According to DFT (PBEsol), the (010) facet of ZnAsS (Pnma, #62) (thickness t = 7.4 Å) has a CBM depth below vacuum of 4.3 eV.
According to r2SCAN+rVV10, Ge2Sc2Te5 (P-3m1) has a calculated largest eigenvalue gap in the neighborhood of the Fermi level of 0.774 eV and a calculated energy of the lowest unoccupied state relative to the highest occupied state of 0.774 eV.